Calculated properties

Ga4AlAs5 in Imm2
functional: MACE-MPA-0 (machine-learned potential)
remark: without LO-TO splitting
highest zone-center phonon frequency: 332 cm-1

intermetallic Co<sub>5</sub>Al<sub>3</sub>Ga<sub>3</sub> in Imm2, no. 44
functional: MACE-MPA-0 (machine-learned potential)
volume: 12.5 Å³/atom

BaZn2Sb2 in P-3m1, (11-20) surface, 4.5 Å film
functional: r2SCAN meta-GGA
surface energy: 0.39 J/m2

Mo<sub>2</sub>GaC MAX phase in P6<sub>3</sub>/mmc, no. 194, substitutional W on the Mo site (WMo), 1 in 16
functional: r2SCAN+SOC
density of states within about 0.4 eV of the Fermi level: 0.553 states/eV per atom